We ran r²SCAN+rVV10, with faces that a learned potential relaxed and DFT didn't on the gallium telluride GaTe (space group I4/mcm) (face: (0 0 1)) and found that its E_form of a 5 nm particle from MLFF-relaxed slabs not re-relaxed in DFT is -0.146 eV per atom.
We ran r²SCAN+U, with faces that a learned potential relaxed and DFT didn't on Cr2Te4O11 (space group P21/c) and found that its E_form of a 5 nm particle from MLFF-relaxed slabs not re-relaxed in DFT is -1.410 eV per atom.
We ran r²SCAN, with faces that a learned potential relaxed and DFT didn't on the strontium platinum silicide SrPt5Si12 (space group C2/m) and found that its E_form of a 5 nm particle from MLFF-relaxed slabs not re-relaxed in DFT is -0.305 eV per atom.
We ran r²SCAN+rVV10, with faces that a learned potential relaxed and DFT didn't on the mercury zinc tin arsenide HgZnSn2As4 (space group I-4) (face: (0 0 1)) and found that its E_form of a 5 nm particle from MLFF-relaxed slabs not re-relaxed in DFT is 0.014 eV per atom.
We ran r²SCAN+U, with faces that a learned potential relaxed and DFT didn't on Cu2CdO4 (space group I41/a) and found that its E_form of a 5 nm particle from MLFF-relaxed slabs not re-relaxed in DFT is -0.722 eV per atom.
When BaSn3S4 (space group Pm) is calculated with r²SCAN+rVV10, with faces that a learned potential relaxed and DFT didn't, the E_form of a 5 nm particle from MLFF-relaxed slabs not re-relaxed in DFT is -0.886 eV per atom.
We ran r²SCAN, with faces that a learned potential relaxed and DFT didn't on the terbium zinc selenide Tb4ZnSe3 (space group I4/mmm) (face: (0 0 1)) and found that its E_form of a 5 nm particle from MLFF-relaxed slabs not re-relaxed in DFT is -1.467 eV per atom.
We ran r²SCAN, with faces that a learned potential relaxed and DFT didn't on the niobium silicide Nb3Si (space group I-4) and found that its E_form of a 5 nm particle from MLFF-relaxed slabs not re-relaxed in DFT is -0.087 eV per atom.
When the gallium telluride Ga2Te3 (space group Cc) is calculated with r²SCAN+rVV10, with faces that a learned potential relaxed and DFT didn't, the E_form of a 5 nm particle from MLFF-relaxed slabs not re-relaxed in DFT is -0.254 eV per atom.
When the copper gallium selenide CuGa5Se8 (space group P-42m) is calculated with r²SCAN+rVV10, with faces that a learned potential relaxed and DFT didn't, the E_form of a 5 nm particle from MLFF-relaxed slabs not re-relaxed in DFT is -0.544 eV per atom.
When the titanium tin oxide TiSn4O10 (space group P-1) is calculated with r²SCAN, with faces that a learned potential relaxed and DFT didn't, the E_form of a 5 nm particle from MLFF-relaxed slabs not re-relaxed in DFT is -1.990 eV per atom.
When ScHf3Si4 (space group Pmm2) is calculated with r²SCAN, with faces that a learned potential relaxed and DFT didn't, the E_form of a 5 nm particle from MLFF-relaxed slabs not re-relaxed in DFT is -0.586 eV per atom.